{"compound": "otherwise H-passivated Si(001)-(2×1) surface", "system": "gain peak (mostly the Ge-H stretch of GeH bonded to Ge and two Si) in the infrared difference spectrum (after less before, reacting groups only, field normal to the surface, 20 cm-1 line width) of the step Cl* + H* → HCl(g) (with one atom from each of two neighbouring top atoms that aren't dimerised (GeH-Cl and GeH-H); each site atom also has an outer H), simulation cell of 2.4 nm²", "method": "r2SCAN+rVV10", "remark": "not checked against measurements; this method's intensities are noisy on Si and Ge, and weak ones by twofold or more; the product may have lower forms", "ΔIIR gained per cell (equal-height single line) [km/mol]": 49}
{"compound": "hydroxylated α-cristobalite SiO₂(101) (single silanols, 4.9 OH/nm²)", "system": "gain peak (mostly the rock of CH3 bonded to N; the higher in wavenumber of 2 such) in the infrared difference spectrum (after less before, reacting groups only, field normal to the surface, 20 cm-1 line width) of the step O-H* + SiMe2(NMe2)2 → O-SiMe(NMe2)2* + CH4, simulation cell of 1.6 nm²", "method": "r2SCAN+rVV10", "remark": "not checked against measurements; the product may have lower forms", "ΔIIR gained per cell (equal-height single line) [km/mol]": 15}